First-principles data

tetragonal AsK2PSr2 (space group P-4m2)
functional: HSEsol+SOC
calculated bandgap energy: 1.7 eV

tetragonal Al4NiZn (space group I4_1/amd)
functional: r2SCAN
phonon-limited in-plane resistivity ρab at 300 K: 6.855 μΩ·cm
c-axis electron-phonon resistivity at 300 K: 6.007 μΩ·cm
electron-phonon coupling constant λ: 0.317
electronic mean free path at T = 300 K: 17.17 nm

hexagonal AgAlZr (space group P-6m2), -1.5% uniaxial deformation along [0001]
functional: LAK
mean atomic volume: 19 Å3/atom

tetragonal AgAl2CuSe4 (space group I-42m)
functional: BEEF-vdW
wavenumber of the lowest-lying optical phonon at the Brillouin zone centre (negative if imaginary): 50.48 cm-1

orthorhombic F3Li2Rb (space group Immm)
functional: HSE06
average electron effective mass: 0.56 mₑ

rhombohedral titanium monofluoride (space group R-3m), at 1.5 gigapascals
functional: r2SCAN+D3(BJ)
wavenumber of the lowest-lying optical phonon at the Brillouin zone centre (negative if imaginary): 145.0 cm-1

rocksalt lead sulfide, +1.5% [110]/[001] shear strain
functional: r2SCAN+rVV10
ΔE vs. the undeformed cell: 0.368 meV/atom
shear component of the stress tensor: 0.301 GPa

tetragonal Ag2Al3Ta (space group P4mm)
functional: MACE-MPA-0 (machine-learned potential)
wavenumber of the lowest-lying optical phonon at the Brillouin zone centre (negative if imaginary): 47.45 cm-1

tetragonal AsNi5Si (space group P4/mmm), +0.5% uniaxial deformation along [001]
functional: r2SCAN
mean atomic volume: 12 Å3/atom

NaTl2TaO4 (space group Cm)
functional: LDA
calculated min. direct gap: 3.026 eV

hexagonal nickel germanide (space group P6_3/mmc), constrained to the NiSn lattice
functional: r2SCAN
magnetization M: 0.0 μB per atom

tetragonal AgBO4Zn2 (space group I-42m)
functional: r2SCAN
remark: without LO-TO splitting
top zone-centre optical mode: 869 cm-1

rhombohedral B2O6PbZr (space group R-3)
functional: HSE06
calculated bandgap energy: 5.5 eV

LiGaC (space group F-43m)
functional: r2SCAN
mean atomic volume: 10 Å3/atom

cubic NbScW4 (space group F-43m)
functional: SCAN
density of states within about 0.2 eV of the Fermi energy: 0.378 states/eV per atom

FrLaO2 (space group P63/mmc)
functional: HSE03+SOC
remark: without LO-TO splitting
top zone-centre optical mode: 431 cm-1

AlBN2 (space group P-4m2), +1.5% biaxial strain in the (110) plane
functional: PET-MAD-S 1.6 (machine-learned potential)
mean atomic volume: 8 Å3/atom

monoclinic K2SSe3Y2 (space group Cm)
functional: r2SCAN
remark: doubtful
average electron effective mass: 0.68 mₑ

tetragonal NiSi4Ti (space group P4/mmm), +1.6% equibiaxial strain in (100)
functional: r2SCAN
lattice parameter c: 7.015 Å
volumetric mass density: 4.073 g cm⁻³
mean NN distance: 2.408 Å
shortest bond length from Ni to its first coordination sphere: 2.354 Å
longest Ni–neighbour distance in the first coordination sphere: 2.368 Å
(100) out-of-plane strain: -1.060 %

WTiN (space group P2/m)
functional: r2SCAN
density of states within about 0.2 eV of the Fermi energy: 0.541 states/eV per atom
direction-averaged ωp: 3.880 eV
ρ × λ (directional average): 12.73 10⁻¹⁶ Ω m²

monoclinic barium stannate (space group C2/m)
functional: GW (G0W0@r2SCAN)
calculated bandgap energy: 4.0 eV
experiment: BaSnO3 (cubic perovskite, Pm-3m): band gap 2.99 eV (single crystal, 298 K, indirect, melt-grown, undoped, optical absorption)

InGa5As6 (space group P31m)
functional: GFN1-xTB (tight binding)
bulk modulus: 60 GPa

cubic BaF6Fr2Sr (space group Fm-3m), +2% (111) biaxial strain, out-of-plane dimension fixed
functional: PET-MAD-S 1.6 (machine-learned potential)
ΔE vs. the undeformed cell: 5.013 meV/atom
mean in-plane stress (negative in compression): 1.581 GPa

tetragonal As2CaSn (space group I-42d)
functional: r2SCAN
wavenumber of the lowest-lying optical phonon at the Brillouin zone centre (negative if imaginary): 65.62 cm-1

orthorhombic Hf2RuSi2 (space group Immm)
functional: SevenNet-0 (machine-learned potential)
bulk modulus: 178 GPa

tetragonal GaKSe2 (space group I4/mcm)
functional: r2SCAN
calculated bandgap energy: 2.5 eV

orthorhombic Ba4Br5Sb (space group Immm)
functional: HSE06
calculated bandgap energy: 2.0 eV

tetragonal Ag2CuSiTe4 (space group I-42m), +3% uniaxial deformation along [001]
functional: PET-OMAD-S (machine-learned potential)
remark: without LO-TO splitting
top zone-centre optical mode: 324 cm-1

trigonal Ag2Al4CuIr (space group P3m1), -1.6% uniaxial deformation along [11-20]
functional: PET-MAD-S 1.6 (machine-learned potential)
wavenumber of the lowest-lying optical phonon at the Brillouin zone centre (negative if imaginary): 45.55 cm-1

tetragonal Ag3Mg2Nb (space group P4/mmm)
functional: PBEsol
bulk modulus: 96 GPa

CH4 (space group I-43m), at 2 GPa
functional: vdW-DF-C09
remark: without LO-TO splitting
top zone-centre optical mode: 3057 cm-1

tetragonal CaPdSi (space group P4/nmm)
functional: GAM
enthalpy of formation: -0.4 eV per atom